Computed values

* Ag5Mg4Sn in P4/mmm: r²SCAN hyperbolic window width 0.00 eV, interband ε2 averaged over 800–2500 nm 50